First-principles data

When Zr₂S₃Te [Pmn2₁] ((010) biaxial strain, ε = -2%) is calculated with rev-vdW-DF2, the largest Te–ligand distance in the first coordination shell is 2.959 angstrom and the strain component in the direction normal to (010) is 1.333 %.
When Zn₃SeTe₂ [Cmc2₁] ((001) biaxial strain, ε = +3%) is calculated with PBE, the largest Te–ligand distance in the first coordination shell is 2.721 angstrom and the strain component in the direction normal to (001) is -1.502 %.
When Sn₃Pb₃STe₅ [Pmmm] (uniaxial strain ∥ [001]: +1.5%) is calculated with r2SCAN, the largest Te–ligand distance in the first coordination shell is 3.287 angstrom and the average strain perpendicular to the loading direction is -0.428 %.
We ran PBEsol on PdMgTe₄ [P2₁/c] ((010) biaxial strain, ε = -0.5%) and found that its largest Te–ligand distance in the first coordination shell is 2.969 angstrom and its strain component in the direction normal to (010) is 0.511 %.
When Ge3Sb2S3Te3 [Cm] (+0.75% biaxial strain in the (100) plane) is calculated with r2SCAN, the largest Te–ligand distance in the first coordination shell is 3.380 angstrom and the strain component in the direction normal to (100) is -0.491 %.
We ran r2SCAN on BeGeCTe [I2₁2₁2₁] (uniaxial strain ∥ [100]: -1.6%) and found that its largest Te–ligand distance in the first coordination shell is 2.592 angstrom and its average strain perpendicular to the loading direction is 0.553 %.
We ran r2SCAN+D3(BJ) on IrTaTe₄ [Pmn2₁] ((001) biaxial strain, ε = +2%) and found that its largest Te–ligand distance in the first coordination shell is 2.974 angstrom and its strain component in the direction normal to (001) is -2.719 %.
When MoW₃Te₈ [Pm] (uniaxial strain ∥ [100]: -2%) is calculated with PBE+D3(BJ), the largest Te–ligand distance in the first coordination shell is 2.803 angstrom and the average strain perpendicular to the loading direction is 0.867 %.
When CuInOTe [Pmm2] (at a pressure of 0.5 GPa) is calculated with PBEsol, the largest Te–ligand distance in the first coordination shell is 2.794 angstrom and the volume change is -0.721 %.
When Sb₄S₃Te₃ [C2/m] ((001) biaxial strain, ε = +2%) is calculated with r2SCAN+D3(BJ), the largest Te–ligand distance in the first coordination shell is 3.113 angstrom and the strain component in the direction normal to (001) is -1.167 %.
When Pd₂TeSe₃ [Pc] ((001) biaxial strain, ε = -1.5%) is calculated with rev-vdW-DF2, the largest Te–ligand distance in the first coordination shell is 2.734 angstrom and the strain component in the direction normal to (001) is 2.423 %.
We ran PBE+D3(BJ) on TaBiTe₄ [Pmn2₁] ((001) biaxial strain, ε = +0.8%) and found that its largest Te–ligand distance in the first coordination shell is 3.133 angstrom and its strain component in the direction normal to (001) is -0.831 %.
When MnRb₂Te₂ [Ibam] (at a pressure of 8 GPa) is calculated with PBEsol, the largest Te–ligand distance in the first coordination shell is 2.617 angstrom and the volume change is -21.73 %.
We ran PBEsol on Mg2Cd2SeTe3 [Fmm2] and found that its largest Te–ligand distance in the first coordination shell is 2.816 angstrom.
When SnGe2Te3 [Cm] (-3% biaxial strain in the (100) plane) is calculated with PBE, the largest Te–ligand distance in the first coordination shell is 3.607 angstrom and the strain component in the direction normal to (100) is 1.360 %.
When GaIn₃Te₃Se [Immm] (uniaxial strain ∥ [100]: +2.4%) is calculated with r2SCAN, the largest Te–ligand distance in the first coordination shell is 3.124 angstrom and the average strain perpendicular to the loading direction is -0.540 %.